DFT results

r²SCAN run on Zr₃CoAs₂ (No. 62) finished: enthalpy of formation = -1.0 eV/atom